Relaxed structures from a DFT study of these cases:
- a layer of atomic N on the Ru(10-11) surface; 4.5 N atoms/nm²
- subsurface interstitial N under the Ru(10-11) surface
- inward diffusion of N at the Ru(10-11) surface
- outward diffusion of N at the Ru(10-11) surface
- the transition state for diffusion of N into the Ru(10-11) surface

They can include metastable forms, forms that only their symmetry keeps from distorting, and reference structures, such as a clean host or a free molecule. Many lattices were held, and may come from another functional. Learned potentials proposed many of the starting structures, and made any amorphous part.

A slab (3 N and 60 Ru atoms), relaxed in rev-vdW-DF2 with the first 20 atoms held:
63
Lattice="8.3445 0 0 -2.6488 7.9129 0 0 0 24.1" pbc="T T F"
Ru 7.756 1.501 5.5
Ru 5.557 3.083 5.5
Ru 3.358 4.666 5.5
Ru 1.16 6.248 5.5
Ru -1.039 7.831 5.5
Ru 4.023 0.952 5.843
Ru 1.825 2.535 5.843
Ru -0.374 4.117 5.843
Ru 5.772 5.7 5.843
Ru 3.573 7.283 5.843
Ru 5.997 1.376 7.556
Ru 3.798 2.958 7.556
Ru 1.6 4.541 7.556
Ru -0.599 6.123 7.556
Ru 5.547 7.706 7.556
Ru 2.264 0.827 7.899
Ru 0.066 2.41 7.899
Ru 6.212 3.992 7.899
Ru 4.013 5.575 7.899
Ru 1.814 7.158 7.899
Ru 4.258 1.248 9.629
Ru 2.031 2.85 9.632
Ru -0.154 4.403 9.622
Ru 5.984 5.998 9.626
Ru 3.776 7.58 9.616
Ru 0.475 0.708 9.943
Ru 0.068 7.005 9.942
Ru 6.648 2.289 9.971
Ru 4.449 3.864 9.972
Ru 2.259 5.449 9.97
Ru 2.466 1.101 11.487
Ru 0.271 2.712 11.685
Ru 6.438 4.295 11.695
Ru 4.222 5.885 11.698
Ru 2.034 7.449 11.687
Ru 7.074 0.592 12.021
Ru 4.911 2.191 12.05
Ru 0.517 5.316 12.034
Ru -1.714 6.888 12.026
Ru 2.72 3.769 12.059
N 2.402 1.005 13.356
Ru 4.732 4.273 13.749
Ru 0.56 0.99 13.805
Ru 6.871 2.588 13.803
Ru 2.479 5.753 13.817
Ru 0.319 7.18 13.822
Ru -1.247 5.174 14.088
Ru 4.854 6.795 14.145
Ru 5.348 0.472 14.151
Ru 0.948 3.627 14.154
Ru 3.328 2.321 14.272
Ru 7.348 0.922 15.82
Ru -1.453 7.244 15.849
Ru 0.727 5.676 15.884
Ru 5.186 2.51 15.951
Ru 2.941 4.139 15.972
Ru 1.398 1.973 16.145
Ru -0.787 3.527 16.127
Ru 5.373 5.159 16.132
Ru 3.125 6.698 16.098
Ru 3.667 0.409 16.157
N -1.096 5.453 16.826
N 3.284 2.239 16.869
